| Formula | Space group | Case | Method | Remark | Result |
|---|---|---|---|---|---|
| Ag5Pt7 | P2/m | neutral Ag-on-Pt antisite defect (next to 5 Ag and 7 Pt), 24 atoms per supercell | HSE03 | - | electronic DOS in a window of about ±0.4 eV centered on the Fermi energy 0.564 states/eV per atom |
| MnP-type PdSi | Pnma | Li dopant on a Pd site, 1 out of 16 | HSE | - | electronic DOS in a window of about ±0.4 eV centered on the Fermi energy 0.226 states/eV per atom |
| Sc4CuC2Sb | P-6m2 | Sn substituting for Sb, 1 in 4 | GGA-PBEsol | doubtful: this method may have relaxed the cell to another structure than the given one | electronic DOS in a window of about ±0.4 eV centered on the Fermi energy 0.475 states/eV per atom |
| θ-TaN | P-6m2 | H dopant on a N site, 12.5% H doping | GGA-PBEsol | - | electronic DOS in a window of about ±0.4 eV centered on the Fermi energy 0.337 states/eV per atom |
| Te3As4 | R-3m | P dopant on an As site (3-fold site), 1 out of 16 | HSE06+D3(BJ) | doubtful | electronic DOS in a window of about ±0.4 eV centered on the Fermi energy 0.191 states/eV per atom |
| AlNi3U2 | P6_3/mmc | - | r²SCAN | - | electronic DOS in a window of about ±0.4 eV centered on the Fermi energy 1.142 states/eV per atom; spin polarization near the Fermi level 14.51 %; largest local magnetic moment (spin contribution) 1.283 μB |
| Hf5ZrC4N2 | P3m1 | - | rVV10 | - | electronic DOS in a window of about ±0.4 eV centered on the Fermi energy 0.176 states/eV per atom |
| Ni7Co5Fe4 | P2/m | neutral vacancy on the Fe sublattice (site 3 of 4), 32 atoms per supercell | GGA-PBEsol | - | electronic DOS in a window of about ±0.4 eV centered on the Fermi energy 1.002 states/eV per atom; spin polarization near the Fermi level -49.19 %; total spin moment ms of the cell 43.58 μB; largest local magnetic moment (spin contribution) 2.744 μB |